DFT results

Crystal	Case	Theory	Remark	Result
surface reaction CH3CNHCH2_ads → CH3CNHCH_ads + H_ads on single-crystal Ir(111)	-	RPBE//rev-vdW-DF2	-	energy barrier for the surface reaction from the adsorbed initial state 0.61 eV
amorphous InGaZnO4	H atom (of a hydroxyl; nearest O at 0.995 and 1.76 Å; its O has Zn at 1.94 Å (which has 4 O), Zn at 1.95 Å (4 O), In at 2.56 Å (4 O)) at interstitial H (charge -1; as a hydroxyl; nearest metals Zn at 2.4 Å, Zn at 2.4 Å, Zn at 2.4 Å, Zn at 2.9 Å and Zn at 3.0 Å)	HSE06 on r²SCAN geometries	such values missed their lab check, which had only other elements; a learned potential made the glass; metals trap two of the electrons, and in HSE06 such forms are almost never as stable as charge +1; includes a lasting rearrangement of the glass	²H quadrupole coupling C_Q (eQV_zz/h) 0.205 MHz; ηQ 0.03